Simulation summary

Q: What does r2SCAN+U give for lithium iron chromium oxide (LiFeCr2O8) (C2/m, #12)?
A: The largest atomic moment is 3.99 μB, the magnetisation is 0.00 T and the lead of parallel spins over the best other order is -7.7 meV per magnetic atom.

Q: What does r2SCAN+U give for CeU2O7 (Cm) (remark: the magnetic order is undecided)?
A: The largest atomic moment is 0.89 μB, the magnetisation is 0.19 T and the lead of parallel spins over the best other order is 0.0 meV per magnetic atom.